Computed values

When neutral antisite Sn on the Te sublattice in Sn₃Se₂Te (space group P3̄m1, #164) (24-atom cell, from the pure elements) is calculated with DFT-PBE (remark: doubtful: it includes the strain energy of another functional's geometry), the formation energy E_f is 1.33 eV.
When a neutral missing O atom (site 2 of 4) in HfZr₃O₈ (space group P4̄m2, #115) (48-atom cell, from the pure elements) is calculated with DFT-PBE (remark: doubtful: it includes the strain energy of another functional's geometry), the formation energy E_f is 5.99 eV.
We ran MACE-MPA-0 (machine-learned potential) on a neutral native Zn interstitial in MgZnO₂ (space group Pmn2₁, #31) (32-atom cell, from the pure elements) and found that its formation energy E_f is 3.72 eV.
When a neutral Ge vacancy (site 3 of 7) in Ge7C (space group P3m1) (32-atom cell, C-rich) is calculated with PET-OMat-S (machine-learned potential), the formation energy E_f is 2.20 eV.
We ran PBEsol+D3(BJ) on neutral antisite S on the Te sublattice in Al₄TeSeS₂ (space group P3m1, #156) (72-atom cell, from the pure elements) (remark: doubtful: it includes the strain energy of another functional's geometry) and found that its formation energy E_f is -1.76 eV.
When a neutral Sn vacancy in Cd2SnGeO6 (space group R3) (40-atom cell, from the pure elements) is calculated with DFT-PBE, the formation energy E_f is 8.79 eV.
When neutral antisite W on the Te sublattice (next to 3 W) in NbWTe₄ (space group P6̄m2, #187) (24-atom cell, from the pure elements) is calculated with MACE-MPA-0 (machine-learned potential) (remark: doubtful: it includes the strain energy of another functional's geometry), the formation energy E_f is 3.81 eV.
We ran SevenNet-l3i5 (machine-learned potential) on a neutral missing O atom (site 2 of 2) in BaSr₂Ti₃O₉ (space group P3̄m1, #164) (30-atom cell, from the pure elements) and found that its formation energy E_f is 4.91 eV.
When neutral antisite Bi on the Ga sublattice (site 2 of 2) in InGa₂Bi₃ (space group P3m1, #156) (24-atom cell, from the pure elements) is calculated with DFT-PBE, the formation energy E_f is 0.70 eV.
We ran PET-OMat-S (machine-learned potential) on a neutral missing Ti atom (site 2 of 2) in Ti₆ZnSn (space group P6̄m2, #187) (24-atom cell, from the pure elements) and found that its formation energy E_f is 1.75 eV.
We ran AM05 on a neutral missing Si atom (site 1 of 5) in SnSi₅C₆ (space group P3m1, #156) (36-atom cell, from the pure elements) (remark: doubtful: it includes the strain energy of another functional's geometry) and found that its formation energy E_f is 7.47 eV.
When a neutral missing Li atom in beta-LiPb (space group Pm3̄m, #221) (32-atom cell, Pb-rich) is calculated with PBE+D3(BJ) (remark: doubtful: it includes the strain energy of another functional's geometry), the formation energy E_f is 0.42 eV.
When a neutral Li interstitial defect in BiSbS₃ (space group P1̄, #2) (30-atom cell, from the pure elements) is calculated with DFT (LDA) (remark: doubtful: it includes the strain energy of another functional's geometry), the formation energy E_f is -1.33 eV.
We ran optB88-vdW on neutral antisite S on the W sublattice in tungstenite (WS₂) (space group P6₃/mmc, #194) (24-atom cell, W-rich) (remark: doubtful: it includes the strain energy of another functional's geometry) and found that its formation energy E_f is 7.45 eV.
When a neutral missing Ga atom in GaAlSb₂ (space group P3m1, #156) (36-atom cell, from the pure elements) is calculated with DFT-PBEsol (remark: doubtful), the formation energy E_f is 2.08 eV.
We ran DFT (LDA) on neutral antisite N on the Si sublattice in β-Si₃N₄ (28-atom cell, N-rich) (remark: doubtful: it includes the strain energy of another functional's geometry) and found that its formation energy E_f is 5.60 eV.